Simulation summary

According to r²SCAN-D4//rev-vdW-DF2, solid Mg(C12H27N2Si)2 (C12H27N2Si has SMILES CC(C)(C)[N-][Si](C)(C)CN1CCCCC1) (P21/c phase, molecular solid, 4 formula units in each primitive cell) (remark: the same calculation in rev-vdW-DF2 missed its lab check on differences between like compounds) has a sublimation energy at 0 K without ZPE of 134.7 kJ mol⁻¹, a subl. enthalpy (298 K, ΔE_static − 2RT approximation) of 129.7 kJ mol⁻¹ and a D4 term of the sublimation energy excluding zero-point and thermal effects of 100.0 kJ mol⁻¹.

At the HSE06-D3(BJ)//r²SCAN+rVV10 with a ωB97M-V cluster correction level, the reaction B(CH3)3(g) → B(CH3)2* + CH3* (dissociative adsorption) at two bonded surface atoms (bare Ge and bare Ge) on H/Ge(110) surface, H-covered everywhere but the reaction site (lateral cell area of 1.36 nm²) (remark: not checked against measurements) shows a ΔE_ads before reaction (negative if bound) of -0.44 eV and an energy change on going from the separated reactants to the product of -1.28 eV.

At the ωB97M-V/SMD//B3LYP-D4 level, the aqueous cleavage of the Si-Si bond of SiH(OH)-Si on an edge of a ten-atom cage cut from silicon and capped with H, as on a (100) face (a cluster model of silicon) by acid hydrolysis with H3O⁺ (microsolvated by 3 additional H2O, c(etchant) = 1 mol/L, direct path without an adduct) (remark: this method missed its lab check; in ωB97M-V/SMD it lies below a neighboring minimum, so is no barrier from that side; probably too high, as the hydronium must stay beside the bond) shows a Gibbs free energy of TS2 (2 H transfers) relative to the separated reactants at 25 °C of 123.3 kJ mol⁻¹.

At the DD-r²SCAN level, Cu on Al's site in rhombohedral LaAlO3 (space group R-3c) (net spin 1 μB at charge -1 and 0 μB at charge -2) shows a mass-weighted atomic displacement between the relaxed -1 and -2 charge states of 2.50 amu^½ Å and a maximum displacement of any atom between the q = -1 and q = -2 geometries of 0.15 Å.

According to r²SCAN+rVV10, a shorted capacitor of polar (Pca21) Hf0.5Zr0.5O2 (001) between TaC(110) electrodes (8 cation planes thick, ordered alloy, rock-salt TaC strained to fit the film, abrupt single-domain model, polarization counted from cubic fluorite) (remark: not checked against measurements) has a film-center-to-bulk ratio of out-of-plane polarization of 77 %.

At the harmonic transition-state theory on rev-vdW-DF2 level, the dissociation of adsorbed HCOOH into adsorbed CHOH and O on F-precovered Mo(321) (10.8 F atoms per nm²) (lateral cell area: 1.11 nm²) (remark: this method missed its lab check on clean surfaces' barriers) shows a log10 kf(200 °C) in s⁻¹ of 9.2, a log10 kf(300 °C) in s⁻¹ of 9.7, a log10 kf(400 °C) in s⁻¹ of 10.1 and a log10 of the reverse reaction rate per site in s⁻¹ at unit coverages and 300 °C of 4.2.

According to PBEsol on r²SCAN geometries, one impact of a neutral 5 eV Cl atom on clean (110)-oriented tungsten surface (normal incidence, impact line 0.87 Å from a top W atom and 0.84 Å from another W atom 2.1 Å below the top, slab at 0 K) (remark: not checked against measurements; a longer run might end differently; one trajectory, not a mean) has a lasting energy change of the relaxed slab holding the Cl and whatever left it, at rest, relative to the untouched slab and the free projectile of -4.45 eV.

At the PBEsol ΔSCF on HSE06 geometries level, a Si atom (bonded to 3 O at 1.59 to 1.90 Å and 1 Si at 2.35 Å; bonded to the added O; at the Si0.75Ge0.25/SiO2 interface at the channel's upper face) at a Si dangling bond (backed by one Ge, one O and one Si) with added O (charge +1; 0.2 Å into the Si0.75Ge0.25 from the Si0.75Ge0.25/SiO2 interface at the channel's upper face) in a stack of HfO2/SiO2 on s-Si0.75Ge0.25(001) (pseudomorphic to Si) (remark: atoms' shifts narrowly missed their lab check; one small model of the interface; the alloy is an ordered stand-in; the defect has rebonded away from its first site; the frozen core made Si's shifts 12% too large in test molecules) shows a Si 2p core-level shift relative to the same atom in the defect-free structure of 1.73 eV, an initial-state contribution to the Si 2p core-level shift relative to the same atom without the defect of 1.59 eV and a final-state contribution to the Si 2p core-level shift relative to the same atom without the defect of 0.14 eV.

According to ωB97M-V/C-PCM//B3LYP-D4, the aqueous cleavage of the Si-N bond of Si(SiH3)2(NH2)-NHSiH3 (a cluster model of silicon-rich nitride) by water (helped by H3PO4) (3 extra explicit H2O, [etchant] = 1 M, associative pathway) (remark: this method missed its lab check) has a Gibbs free energy of association of the separated reactants into the reactant complex at 25 °C of 9.8 kJ mol⁻¹, a Gibbs free energy of the first intermediate (adduct) relative to the separated reactants at 25 °C of -2.9 kJ mol⁻¹, a G(TS2) − G(separated reactants) for H transfer at 25 °C of 10.6 kJ mol⁻¹, a ΔG(IM2) relative to isolated reactants (adduct, T = 25 °C) of -14.2 kJ mol⁻¹, a Gibbs free energy of TS3 (Si-O bond formation) relative to the separated reactants at 25 °C of 18.4 kJ mol⁻¹ and a G_rel of the 3rd intermediate (adduct, T = 25 °C, zero at isolated reactants) of 15.5 kJ mol⁻¹.

At the rev-vdW-DF2//r²SCAN+rVV10 level, the removal of one surface atom as TaO(g) on initially bare cubic TaN(100), after replacing 7.8 N per nm² by 2 O each (0.77 nm² cell) (remark: not checked against measurements; a rebuilt layer, which a real surface needn't reach; an upper bound; r2SCAN+rVV10's magnetism here may be an artefact; the slab may be too thin; the starting surface has a lower form) shows an E_rem, lowest value among the sites found, any ligands sourced from the surface of 7.19 eV.

According to r2SCAN, oxygen vacancy near the a-HfO2/a-SiO2 interface (model 2) (0.3 Å into the amorphous HfO2 from interface 1, total charge 0, reaction: the O vacancy + H2 → 2 H on its cations) (remark: one path at one site in one model; the H2 is bound to the site; may include a change elsewhere in the stack; not checked against measurements) has a relative energy of the final state (zero: separated neutral site and H2 gas molecule) of -0.44 eV.

At the r²SCAN+rVV10 level, a metal–ferroelectric–metal stack (P4mm PbZr0.5Ti0.5O3 (001) film, RuO2 (101) electrodes with O termination, short-circuited) (11 cation planes thick, ending in (Zr,Ti)O2, ordered alloy, rutile RuO2 strained to fit the film, abrupt single-domain model) (remark: this method missed its lab check; the electrode is strained by up to 5.5%; an electrode reconstructed; sensitive to spin; includes any change in the interface's bonding) shows an n-type Schottky barrier for P away from the electrode relative to P toward it of 1.18 eV and an effective charge-screening length l_eff of 0.083 Å.

At the rev-vdW-DF2 level, the band of the twist of CH2 bonded to C and Ru (mixed with the C-C stretch of CH bonded to two C and Pt; bend of CH bonded to two C and Pt; one mode per cell) at the reacting site after the step Pt(MeCp)Me3 → C9H15Pt* + H* (Pt(MeCp)Me3 dissociates at a C-H bond of the ring's methyl) on Ru(0001) with a (2×2) O adlayer at quarter-monolayer coverage in hcp hollows (A_cell = 1.0 nm²) (remark: such values missed their lab check in r2SCAN+rVV10; the product may have lower forms) shows a harmonic normal-mode frequency of 1003 cm-1.

At the LDA level, Li-Si co-doped wurtzite AlN with 2.08% Li and 4.17% Si on the cation sites (zero stress, one Al45Si2LiN48 SQS supercell, coherent switching path through the planar layered-hexagonal structure) (remark: not checked against measurements) shows a ferroelectric switching energy barrier of 188.7 meV per formula unit, an energy difference between the reversed and initial states at fixed dopant positions of -0.3 meV per formula unit and a Ps along c (ΔP/2) of 136.3 μC/cm².

According to r²SCAN ΔSCF, the Ta–C complex (Ta(Zr)–C(O)) in m-ZrO2 (charge -1, on the O site with 4 Zr at 2.15 to 2.27 Å, atom: C with 1 Ta at 1.98 Å and 3 Zr at 2.18 to 2.24 Å, part of the defect) (remark: such values missed their lab check; less sure, as charge may have moved towards the hole) has a C 1s BE shift referenced to the C_i defect with charge +4 of -11.45 eV and a final-state contribution to the C 1s core-level shift relative to interstitial C in charge state +4 of -1.59 eV.

According to HSE06-D3//r²SCAN+rVV10, MeOH adsorbed on bare zinc-blende ZnS(110) (molecular adsorption, coverage 0.82 nm⁻²) (remark: the same calculation in r2SCAN+rVV10 missed its lab check) has a ΔE_ads (negative means binding) of -0.99 eV.

According to r²SCAN on HSE06 geometries, Si on Al's site next to a vacancy of O in theta-Al2O3 (space group C2/m) (charge 0, spin 1/2, on the Al site with 4 O at a mean 1.77 Å and the O site with 3 Al at a mean 1.79 Å, about C1 symmetry, nucleus: O with 3 Al at 1.75 to 1.88 Å, 1.87 Å from the atom with the most spin) (remark: in a test radical the isotropic part was over 25% off the all-electron value) has an isotropic ¹⁷O HFCC of -47.7 MHz and an anisotropic part b of the ¹⁷O hyperfine interaction (A∥ = a_iso + 2b) of -6.93 MHz.

According to HSE06, Tc replacing Si in 4H-SiC (4H polytype, charge 0, spin 1/2, on the quasi-cubic site of Si, about C1 symmetry, nucleus: Si with 4 C at 1.87 to 1.89 Å, 3.1 Å from the atom with the most spin) (remark: the isotropic part lacks core polarization) has an eigenvalue of A(²⁹Si) closest to zero of -15.6 MHz, a middle principal silicon-29 HFC value by magnitude of -16.1 MHz and a largest-magnitude principal component of A(²⁹Si) of -21.4 MHz.

At the HSE06 level, the P–N complex (P(In)–N(P)) in InP (indium phosphide) (ground-state configuration in each charge state) shows a lowest principal elastic dipole moment at charge 0 (positive sign: defect expands the lattice) of -18.4 eV, an intermediate eigenvalue of the elastic dipole tensor in charge state 0 (positive for lattice expansion) of -18.4 eV and a largest eigenvalue of the defect force-dipole tensor at charge 0 (positive when the defect expands the lattice) of 1.1 eV.

According to PBEsol ΔSCF on HSE06 geometries, an O atom (bonded to 2 Ge at 1.73 to 1.79 Å with an angle of 134°; 3.4 Å from the defect's centre; 0.6 Å into the amorphous GeO2 from the interface) at a Ge dangling bond (backed by three Ge) (charge -1; 0.5 Å into the Ge from the interface) in a stack of GeO2 on Ge(110) (remark: atoms' shifts narrowly missed their lab check; one small model of the interface) has an O 1s binding energy shift relative to the average inside the defect-free amorphous GeO2 of -1.35 eV, an O 1s core-level shift in the initial-state approximation, relative to the average for atoms inside the amorphous GeO2 in the absence of the defect of -0.54 eV and an O 1s final-state shift, referenced to the mean peak position in the interior of the pristine amorphous GeO2 of -0.81 eV.

According to HSE06 ΔSCF on r²SCAN+rVV10 geometries, an N atom (in a molecule with no bond to the surface; bonded to 2 H and C; accepting an H bond from O, donating an H bond to O) of intact adsorbed ethylenediamine on (101) surface of α-cristobalite SiO2 with a single-silanol density of 4.9 nm⁻² (coverage 0.61 × 10¹⁴ cm⁻²) (remark: its lab check passed, but had no case like this) has a N 1s core-level binding energy (CLBE, from the surface's pre-adsorption vacuum level, aligned to one measured peak) of 405.13 eV.

According to r2SCAN, Fe replacing Ga in GaSb (gallium antimonide) (net charge: -1, number of unpaired electrons: 4) has a Fe-Sb bond length (4 nearest Sb atoms) of 2.60 Å and a longitudinal force constant ΦL(Fe–Sb) for the 4 Sb atoms nearest to Fe of 5.1 eV/Å².

According to DD-r²SCAN, the H–Si complex (H(i)–Si(Hf)) in monoclinic HfO2 (space group P2_1/c) (M_tot = 0 μ_B at q = +1, M_tot = 1 μ_B at q = 0) (remark: one charge is never the lowest (negative U); one vibration describes it poorly; from an extrapolated curve; such values missed their lab check) has a Huang–Rhys factor S for relaxation in charge state 0 from the geometry of charge state +1 of 78.

At the optB86b-vdW on r²SCAN geometries level, Ag migration by the vacancy mechanism in MoC (space group P-6m2) (on C's site, paired with a vacancy of C) (remark: not checked against measurements; the host rearranges differently round the pair and the lone vacancy) shows a solute–vacancy binding energy (positive = attractive) of 0.70 eV.